interstitial O near the interface of orthorhombic HfO2(100) on amorphous SiO2, 0.1 Å into the orthorhombic HfO2 from interface 1, bonded to 1 Hf + 1 O at charge +1, bonded to 1 Hf + 1 Si at charge -2 by HISS (remark: one site in one model; the same calculation in HSE06 missed its lab check) => trap level Et(+1/0) referenced to EV of orthorhombic HfO2 2.29 eV, trap level Et(0/-2) referenced to EV of orthorhombic HfO2 2.80 eV